Compound & Space group & System & Functional & Net spin on the atom (in its Voronoi cell) [electrons] & Net s spin on the atom (in its PAW sphere) [electrons] & Net p spin on the atom (in its PAW sphere) [electrons] \\
\hline
diamond cubic Si & Fd-3m & Ir on Si's site, charge 0, spin 1/2, about C3v symmetry, nucleus: Si with 4 Si at 2.35 to 2.36 Å, 6.01 Å from the atom with the most spin, mean of 3 alike & hybrid DFT (HSE06) & 0.018 & 0.002 & 0.006 \\